First-principles data

Zn at the Σ17 (530)[001] symmetric tilt boundary in bcc Mo, on the Mo site under the strongest compression, 1 solute/0.87 nm² | DFT (r2SCAN) (remark: this method missed its lab check) | segregation energy relative to a substitutional site in bulk Mo (negative = favorable segregation) -0.27 eV
Co at the coincidence interface of Mo(110) with Ti-terminated TiN(111), one solute atom per 0.98 nm², matched at 14:13 surface cells, rotated by 0.8°, TiN strained by 0.2% and -2.7% | RPBE (remark: not checked against measurements; an idealized interface, with no sites tried inside the TiN) | solute segregation energy to the lowest-energy site from a substitutional site in bulk Mo (negative if bound) -0.34 eV
Mn at the coincidence interface of Mo(110) with β-Si3N4(0001), substituting for Mo 1.2 Å from the interface plane, one solute atom per 1.05 nm², matched at 15:2 surface cells, rotated by 19.5°, Si3N4 strained by 3.6% and 1.5% | DFT (r2SCAN) (remark: not checked against measurements; an idealized interface, with no sites tried inside the Si3N4) | segregation energy relative to a substitutional site in bulk Mo (negative = favorable segregation) -0.67 eV